DFT results

Pb2HgSSe2 [Imm2] / r2SCAN+SOC (remark: doubtful: it includes the strain energy of another functional's geometry) / formation energy per atom: -0.4 eV per atom
HfNbP2 [R3m] / DFT-PBEsol / room-temperature resistivity: 38 μΩ·cm